Formula, System, experimental value, Method, Remark, Result
Yb deposited on H-terminated diamond (110), -, -, r²SCAN with HSE06 band edges, this method failed its lab check, Schottky barrier to the conduction band 4.11 eV; Schottky barrier to the valence band 1.19 eV
"La5Si3 on Si(111), with segregated B", -, -, r²SCAN with HSE06 band edges, this method failed its lab check, Schottky barrier to the conduction band 0.44 eV; Schottky barrier to the valence band 0.68 eV
NiAl (110) on top of ZrO2 (−111) (baddeleyite type), -, -, r²SCAN+rVV10 with HSE06 band edges, -, Schottky barrier to the conduction band 1.46 eV
Ga on AlGaN2(10-10), -, -, r²SCAN with HSE06 band edges, this method failed its lab check, Schottky barrier to the conduction band 1.49 eV; Schottky barrier to the valence band 2.70 eV
InGaAs2 channel with an amorphous Ti0.9Nd0.1O1.95 dielectric, -, -, r²SCAN with hybrid band edges, a learned potential made the glass; this method failed its lab check; 4f levels left out, electron barrier height 1.483 eV; hole barrier height 2.534 eV
Hf3Si2 deposited on c-BN (110), -, -, r²SCAN with HSE06 band edges, this method failed its lab check, Schottky barrier to the conduction band 2.86 eV; Schottky barrier to the valence band 2.93 eV
ScAg4 on 6H-SiC(000-1), -, -, r²SCAN with HSE06 band edges, this method failed its lab check, Schottky barrier to the conduction band 0.98 eV; Schottky barrier to the valence band 1.93 eV
Ta (110) on top of monazite-type LaPO4 (001), -, -, r²SCAN+rVV10 with HSE06 band edges, -, Schottky barrier to the conduction band 2.58 eV
Ag deposited on CdS (0001), -, "Ag on CdS: Schottky barrier for electrons 0.58 eV (298 K, vacuum-cleaved surface, capacitance intercept)", r²SCAN with HSE06 band edges, this method failed a lab check: a barrier's change between two contacts on one III–V crystal; this method failed a lab check: a barrier's change between two nitrides or other such compounds on Si or Ge, Schottky barrier to the conduction band 0.24 eV; Schottky barrier to the valence band 1.92 eV
Ce(001) on BP(110) (zinc blende structure), -, -, r²SCAN+rVV10 with HSE06 band edges, -, Schottky barrier to the conduction band 1.18 eV
Pt (111) on top of C (001) (diamond type), -, -, r²SCAN+rVV10 with HSE06 band edges, -, Schottky barrier to the conduction band 4.50 eV
Pb deposited on ZnS (110), -, -, r²SCAN with HSE06 band edges, this method failed a lab check: a barrier's change between two contacts on one III–V crystal; this method failed a lab check: a barrier's change between two nitrides or other such compounds on Si or Ge, Schottky barrier to the conduction band 1.50 eV; Schottky barrier to the valence band 1.85 eV
TiS2 (0001) contacted by PtGe (011), -, -, r²SCAN+rVV10 with HSE06 band edges, this method failed a lab check: a barrier's change between two metals on one substrate, Schottky barrier to the conduction band 0.25 eV; Schottky barrier to the valence band 0.36 eV
P-6m2 WN(0001) on P21/m In6S7(001), -, -, r²SCAN+rVV10 with HSE06 band edges, this method failed a lab check: a barrier's change between two metals on one substrate, Schottky barrier to the conduction band 0.29 eV; Schottky barrier to the valence band 0.41 eV
GaAs (110) contacted by Nb4O5 (100), -, -, r²SCAN+rVV10 with HSE06 band edges, this method failed a lab check: a barrier's change between two metals on one substrate, Schottky barrier to the conduction band 0.81 eV; Schottky barrier to the valence band 0.49 eV
1L-WSe2 channel with an amorphous B2Ca2O5 dielectric, -, -, r²SCAN with hybrid band edges, a learned potential made the glass; this method failed its lab check, electron barrier height 2.714 eV; hole barrier height 2.768 eV
CaCN2 (01-12) contacted by Ru (0001), -, -, r²SCAN+rVV10 with HSE06 band edges, this method failed a lab check: a barrier's change between two metals on one substrate, Schottky barrier to the conduction band 2.28 eV; Schottky barrier to the valence band 2.57 eV
LuNbO4 (010) contacted by Hf (10-10), -, -, r²SCAN+rVV10 with HSE06 band edges, this method failed a lab check: a barrier's change between two metals on one substrate, Schottky barrier to the conduction band 0.63 eV; Schottky barrier to the valence band 4.57 eV
"(100)-oriented PtGe2 contact on (001)-oriented germanium, with antimony substituted for germanium at the interface", areal density 1.55 × 10¹⁴ cm⁻², -, r²SCAN, the Fermi level reaches a band edge; a lone dopant may differ; an idealized interface; this method failed its lab check, "electron Schottky barrier height 0.38 eV; Schottky barrier height to p-type material, φBp -0.03 eV"
Mg3NF3 (100) contacted by CoGa (110), -, -, r²SCAN+rVV10 with HSE06 band edges, this method failed a lab check: a barrier's change between two metals on one substrate, Schottky barrier to the conduction band 2.64 eV; Schottky barrier to the valence band 2.84 eV
P213 CoSi(111) on Pmn21 Ag3PS4(110), -, -, r²SCAN+rVV10 with HSE06 band edges, this method failed a lab check: a barrier's change between two metals on one substrate, Schottky barrier to the conduction band 1.02 eV; Schottky barrier to the valence band 1.27 eV
YScO3 (001) contacted by Co2MnGa (110), -, -, r²SCAN+rVV10 with HSE06 band edges, this method failed a lab check: a barrier's change between two metals on one substrate, Schottky barrier to the conduction band 2.87 eV; Schottky barrier to the valence band 3.44 eV
Pd2Si deposited on β-Ga2O3 (100), -, -, r²SCAN with HSE06 band edges, this method failed its lab check, Schottky barrier to the conduction band 0.60 eV; Schottky barrier to the valence band 3.58 eV
TiAl deposited on SiGe (110), -, -, r²SCAN with HSE06 band edges, this method failed its lab check, Schottky barrier to the conduction band 0.49 eV; Schottky barrier to the valence band 0.54 eV